DFT results

Pb$_2$KBr$_5$ (space group I4/mcm) | DFT-HSE06 | theoretical E$_{gap}$ 3.78 eV [measured: Pb2KBr5 (monoclinic, P21/c): band gap 4.12 eV]
CoSbO$_4$ (space group Cmm2) | r2SCAN+U | heat of formation -1.43 eV/atom
BaTm2NiO5 (space group Immm) | DFT-PBE | bulk modulus K 139 GPa
Al$_3$Cu$_5$Li$_{12}$ (space group P4/mmm), spin-paired calculation | DFT-PBE | heat of formation -0.10 eV/atom
Ca$_4$OCl$_6$ (space group P6$_3$mc) | an optimally tuned hybrid | theoretical E$_{gap}$ 7.98 eV
CaSnO$_6$H$_6$ (space group R3) | r2SCAN+rVV10 | heat of formation -1.60 eV/atom
Tl$_2$GeTe$_3$ (space group Pnma) | DFT-HSE06 | theoretical lowest direct bandgap 0.89 eV
B2 AlCo | DFT-r2SCAN | modulus of rigidity (G) 137 GPa | modulus of elasticity 327 GPa [measured: Young's modulus 294 GPa (B2)]
TbSbS$_3$ (space group Cmc2$_1$) | DFT-r2SCAN | D$_{calc}$ 5.31 g cm⁻³
FeCd$_3$Se$_4$ (space group P$\bar{4}$m2) | DFT-HSE06 | theoretical lowest direct bandgap 1.77 eV
orthorhombic perovskite CoLuO$_3$ | DFT-r2SCAN | modulus of rigidity (G) 114 GPa | modulus of elasticity 294 GPa
NiTl$_3$F$_5$ (space group P4/mmm) | r2SCAN+U | D$_{calc}$ 8.05 g cm⁻³ | signed distance to the hull of all other phases (positive above) 21 meV per atom